## a-InGaZnO₄ cooled at a rate of 3 × 10¹² K/s, In atom (with a share of the trapped electrons; neighbours O at 2.17, 2.25, 2.26, 2.26 and 2.63 Å; nearest metal Ga at 2.62 Å; 1.76 Å from the defect) at an O vacancy (charge 0; the missing O was bonded to 2 In and 1 Ga; nearest metals Ga at 1.5 Å, In at 1.8 Å, In at 2.4 Å, Zn at 3.2 Å and Zn at 3.2 Å)
HSE06 on r2SCAN geometries results
remark: such values missed their lab check, which had only other elements; a learned potential made the glass
¹¹⁵In quadrupole coupling C_Q (eQV_zz/h): 233 MHz
EFG asymmetry parameter η: 0.63

## a-InGaZnO (In:Ga:Zn = 10:1:1), In atom (neighbours O at 2.04, 2.13, 2.19 and 2.38 Å; H at 1.73 Å; nearest metal Zn at 3.15 Å; 1.73 Å from the defect) at interstitial H (charge -1; as H on metal; nearest metals In at 1.7 Å, In at 2.2 Å, Zn at 2.3 Å, Zn at 3.4 Å and In at 3.5 Å)
HSE06 on r2SCAN geometries results
remark: such values missed their lab check, which had only other elements; a learned potential made the glass; usually not the lowest form at this charge; includes a lasting rearrangement of the glass
¹¹⁵In quadrupole coupling C_Q (eQV_zz/h): -304 MHz
EFG asymmetry parameter η: 0.76

## In-Ga-O in the amorphous phase (In:Ga at. ratio 3:1), In atom (bonded to 4 O and 1 H; to 5 O without the defect; 1.86 Å from the defect) at an O vacancy holding one H (charge +1; as H on metal; the missing O was bonded to 1 In and 2 Ga; nearest metals Ga at 2.1 Å, In at 2.3 Å, Ga at 2.7 Å, Ga at 3.3 Å and In at 3.5 Å)
r2SCAN results
remark: such values missed their lab check, which had only other elements; a learned potential made the glass
¹¹⁵In quadrupole coupling C_Q (eQV_zz/h): -242 MHz
EFG asymmetry parameter η: 0.34

## amorphous In-Ga-Zn oxide (In:Ga:Zn = 4:1:1), In atom (bonded to 6 O; 3.36 Å from the defect) at interstitial H (charge -1; as H on metal; nearest metals Zn at 1.8 Å, In at 1.8 Å, In at 2.8 Å, Ga at 2.9 Å and In at 3.0 Å)
HSE06 on r2SCAN geometries results
remark: such values missed their lab check, which had only other elements; a learned potential made the glass; usually not the lowest form at this charge
¹¹⁵In quadrupole coupling C_Q (eQV_zz/h): 74 MHz

## amorphous In-Ga oxide (In:Ga = 2:1), In atom (bonded to 6 O; 3.32 Å from the defect) at an O vacancy holding one H (charge +1; as H on metal; the missing O was bonded to 1 In and 2 Ga; nearest metals Ga at 2.1 Å, Ga at 2.5 Å, In at 3.1 Å, Ga at 3.2 Å and Ga at 3.6 Å)
LAK on r2SCAN geometries results
remark: such values missed their lab check, which had only other elements; a learned potential made the glass
¹¹⁵In quadrupole coupling C_Q (eQV_zz/h): -225 MHz

## a-InGaZnO (In:Ga:Zn = 1:1:2), In atom (bonded to 6 O; 3.62 Å from the defect) at interstitial H (charge -1; as H on metal; nearest metals In at 1.8 Å, In at 2.0 Å, In at 2.9 Å, Zn at 3.0 Å and Zn at 3.0 Å)
LAK on r2SCAN geometries results
remark: such values missed their lab check, which had only other elements; a learned potential made the glass; usually not the lowest form at this charge; includes a lasting rearrangement of the glass; the sign means little, as η is near 1
¹¹⁵In quadrupole coupling C_Q (eQV_zz/h): -365 MHz

## a-InGaZnO (In:Ga:Zn = 2:1:1), In atom (bonded to 6 O; 3.70 Å from the defect) at an O vacancy holding two H (charge +2; as one H on metal and a hydroxyl; the missing O was bonded to 1 In, 1 Ga and 2 Zn; nearest metals In at 1.8 Å, Zn at 2.0 Å, Zn at 2.2 Å, Ga at 2.4 Å and Zn at 3.6 Å)
HSE06 on r2SCAN geometries results
remark: such values missed their lab check, which had only other elements; a learned potential made the glass
¹¹⁵In quadrupole coupling C_Q (eQV_zz/h): -369 MHz

## a-InGaZnO (In:Ga:Zn = 3:1:2), In atom (bonded to 5 O at 2.07 to 2.23 Å), defect-free, quenched sample 5
r2SCAN with semicore states results
remark: such values missed their lab check, which had only other elements; a learned potential made the glass
¹¹⁵In quadrupole coupling C_Q (eQV_zz/h): 357 MHz